Computed values

| formula | case | theory | remark | O–C bond length [Å] | r(O_ads–Si_surf) [Å] | vertical position with respect to the top non-H surface atom prior to adsorption [Å] |
|---|---|---|---|---|---|---|
| CH3-functionalized a-SiO2 with 4.1 Si-CH3 sites per nm² | O atom (in C2H4O2; bonded to C, and to Si of the surface) of reacted acetic acid (turned into C3H7O2 (with CH3 from the slab, on Si)), coverage 0.69 × 10¹⁴ cm⁻² | r²SCAN+rVV10 | one small patch, and a learned potential made the glass; other products may be lower | 1.45 | 1.62 | -0.8 |